Formula  System  Method  Remark  Result
OH⁻ cleavage of the Si–H bond of SiH2(NH2)–H in water, a hydrogen-rich nitride or polysilazane cluster model  with 3 extra explicit water molecules and 1 M etchant, via an associative route other than the lowest route identified  ωB97M-V/C-PCM//B3LYP-D4  this method missed its lab check  largest free energy barrier at 25 °C measured from the reactants or any preceding minimum 62.8 kJ mol⁻¹
oxidation of SiH3-H at its Si-H bond by H2O2 with F⁻ ions in aqueous solution  microsolvated by 3 additional waters, 1 M etchant with its components preassociated, oxidation via a stepwise route  LC-ωPBE-D3(BJ)/SMD//B3LYP-D4  this method missed its lab check  largest free energy barrier at 25 °C measured from the reactants or any preceding minimum 141.2 kJ mol⁻¹; log10(k_Eyring/s⁻¹) per bond at 25 °C with 1 mol/L pre-associated etchant -11.9
the aqueous cleavage of the Ge-Si bond of Ge(OH)3-SiH3 (a cluster model of SiGe) by acid hydrolysis with H3O⁺  3 further explicit waters, etchant at 1 mol/L, dissociative path  ωB97M-V/SMD//B3LYP-D4  this method missed its lab check; probably too high, as the hydronium must stay beside the bond; ωB97M-V's barriers for Ge and SiGe are far above those from measured etch rates  largest free energy barrier at 25 °C measured from the reactants or any preceding minimum 231.9 kJ mol⁻¹; base-10 logarithm of the per-bond Eyring rate in s⁻¹ at 25 °C and an etchant concentration of 1 mol L⁻¹ -27.8; base-10 logarithm of the second-order rate constant per bond in L/(mol·s) from the Eyring equation at 25 °C and infinite dilution -27.8
aqueous oxidation of the Si-B bond of SiH2(OH)-BH3⁻ (a cluster model of boron-doped silicon) by H2O2 with HCl  microsolvated by 3 additional waters, 1 M etchant with its components preassociated, oxidation in a single step  PBE0-D3(BJ)/SMD//B3LYP-D4  this method missed its lab check; another of the molecules may react from a side branch more easily; a lower path may exist  largest free energy barrier at 25 °C measured from the reactants or any preceding on- or off-pathway minimum 97.9 kJ mol⁻¹; log10(k_Eyring/s⁻¹) per bond at 25 °C with 1 mol/L pre-associated etchant -4.4
Si(NHSiH3)(NH2)2-NH2 + NH4⁺/HF2⁻ reaction in water (Si–N cleavage, silicon nitride cluster model)  3 additional explicit water molecules, 1 M preassociated etchant, alternative associative pathway, not the lowest path found  PBE0-D3(BJ)/SMD//B3LYP-D4  this method missed its lab check; ωB97M-V's Si-N barriers are far below those from measured etch rates  largest free energy barrier at 25 °C measured from the reactants or any preceding minimum 30.5 kJ mol⁻¹
the aqueous cleavage of the Si-N bond of Si(NHSiH3)(NH2)2-NHSiH3 (a cluster model of silicon nitride) by H2PO4⁻  3 further explicit waters, etchant at 1 mol/L, associative path  PBE0-D3(BJ)/SMD//B3LYP-D4  this method missed its lab check; ωB97M-V's Si-N barriers are far below those from measured etch rates  largest free energy barrier at 25 °C measured from the reactants or any preceding minimum 31.7 kJ mol⁻¹; base-10 logarithm of the per-bond Eyring rate in s⁻¹ at 25 °C and an etchant concentration of 1 mol L⁻¹ 7.2
Si–C bond cleavage by aqueous NH2O⁻ in the low-k organosilicate cluster model Si(OSiH3)(OH)2-CH3  with 3 extra explicit water molecules and 1 M etchant, via a direct route with no adduct, other than the lowest route identified  LC-ωPBE-D3(BJ)/SMD//B3LYP-D4  this method missed its lab check  largest free energy barrier at 25 °C measured from the reactants or any preceding minimum 156.4 kJ mol⁻¹
wet-chemical Si-Ge bond oxidation in SiGe (Si(GeH3)2(OH)-GeH3 cluster) by aqueous H2O2 containing HF  microsolvated by 3 additional waters, 1 M etchant with its components preassociated, oxidation via a stepwise route  LC-ωPBE-D3(BJ)/SMD//B3LYP-D4  this method missed its lab check; a structure keeps a stray imaginary mode; ωB97M-V's barriers for Ge and SiGe are far above those from measured etch rates  largest free energy barrier at 25 °C measured from the reactants or any preceding minimum 110.5 kJ mol⁻¹; log10(k_Eyring/s⁻¹) per bond at 25 °C with 1 mol/L pre-associated etchant -6.6
the aqueous cleavage of the Si-O bond of Si(OSiH3)F2-OSiH3 (a cluster model of SiO2) by OH⁻  6 further explicit waters, etchant at 1 mol/L, a second alternative to the lowest path found, associative path  r²SCAN-D4/SMD//B3LYP-D4  this method missed its lab check  largest free energy barrier at 25 °C measured from the reactants or any preceding minimum 59.6 kJ mol⁻¹
MoO2(OH)–OMoO2OH + H3O⁺(aq) (Mo–O acid hydrolysis, MoO3 cluster model)  no explicit water beyond the model, etchant concentration 1 mol·L⁻¹, hydrolysis mechanism  PBE0-D3(BJ)/SMD//B3LYP-D4  this method missed its lab check; rough, as its top isn't a saddle; the metal has fewer neighbors than in many solids, so may react far more easily than its film; the metal may hold too few waters; with so few waters the barrier may be far off; ωB97M-V's barriers on metals are below measured ones; forms with a further bridge, which can be much lower, were left out  largest free energy barrier at 25 °C measured from the reactants or any preceding minimum 50.1 kJ mol⁻¹; base-10 logarithm of the per-bond Eyring rate in s⁻¹ at 25 °C and an etchant concentration of 1 mol L⁻¹ 4.0
the aqueous cleavage of the Hf-N bond of Hf(OH)3-NHHf(OH)3 (a cluster model of the oxidised surface of a nitride of Hf) by F⁻  3 further explicit waters, etchant at 1 mol/L, a path on which the metal first binds the new group  PBE0-D3(BJ)/SMD//B3LYP-D4  this method missed its lab check; the metal has fewer neighbors than in many solids, so may react far more easily than its film; the metal may hold too few waters; ωB97M-V's barriers on metals are below measured ones; forms with a further bridge, which can be much lower, were left out  largest free energy barrier at 25 °C measured from the reactants or any preceding minimum 57.5 kJ mol⁻¹; base-10 logarithm of the per-bond Eyring rate in s⁻¹ at 25 °C and an etchant concentration of 1 mol L⁻¹ 2.7
the aqueous cleavage of the Ge-Si bond of GeH(SiH3)2-SiH3 (a cluster model of SiGe) by OH⁻ with N(CH3)4⁺  3 further explicit waters, etchant at 1 mol/L, its parts already together, an alternative to the lowest path found, associative path  LC-ωPBE-D3(BJ)/SMD//B3LYP-D4  this method missed its lab check; the vibrations don't confirm a saddle; ωB97M-V's barriers for Ge and SiGe are far above those from measured etch rates  largest free energy barrier at 25 °C measured from the reactants or any preceding minimum 127.9 kJ mol⁻¹
cleavage of the Ti–O bond by HF in water for the Ti(OH)3-OTi(OH)3 cluster model of TiO2  1 supplementary explicit water, [etchant] 1 mol/L, the new group coordinating to the metal as the first step  LC-ωPBE-D3(BJ)/SMD//B3LYP-D4  this method missed its lab check; the metal has fewer neighbors than in many solids, so may react far more easily than its film; the metal may hold too few waters; ωB97M-V's barriers on metals are below measured ones; forms with a further bridge, which can be much lower, were left out  largest free energy barrier at 25 °C measured from the reactants or any preceding minimum 49.0 kJ mol⁻¹; base-10 logarithm of the per-bond Eyring rate in s⁻¹ at 25 °C and an etchant concentration of 1 mol L⁻¹ 4.2
the aqueous oxidation of the Si-Ge bond of Si(OH)3-GeH3 (a cluster model of SiGe) by H2O2 with F⁻  3 further explicit waters, etchant at 1 mol/L, its parts already together, an alternative to the lowest path found, multistep oxidation  LC-ωPBE-D3(BJ)/SMD//B3LYP-D4  this method missed its lab check; ωB97M-V's barriers for Ge and SiGe are far above those from measured etch rates  largest free energy barrier at 25 °C measured from the reactants or any preceding minimum 89.2 kJ mol⁻¹
aqueous cleavage of the Si-H bond of SiH2(NH2)-H (a cluster model of hydrogen-rich nitride or polysilazane) by HF  explicit solvation by 3 further H2O, 1 mol/L etchant, second pathway other than the lowest identified, proceeding associatively  ωB97M-V/C-PCM//B3LYP-D4  this method missed its lab check  largest free energy barrier at 25 °C measured from the reactants or any preceding minimum 125.8 kJ mol⁻¹
breaking of the Sn-O bond by HF(aq) in tin silicate modeled as the cluster SnF3-OSi(OH)3  extra explicit waters: 3, etchant: 1 M, path: new group binds to the metal first  r²SCAN-D4/SMD//B3LYP-D4  this method missed its lab check; the metal has fewer neighbors than in many solids, so may react far more easily than its film; the metal may hold too few waters; ωB97M-V's barriers on metals are below measured ones; forms with a further bridge, which can be much lower, were left out  largest free energy barrier at 25 °C measured from the reactants or any preceding minimum 55.1 kJ mol⁻¹; base-10 logarithm of the per-bond Eyring rate in s⁻¹ at 25 °C and an etchant concentration of 1 mol L⁻¹ 3.1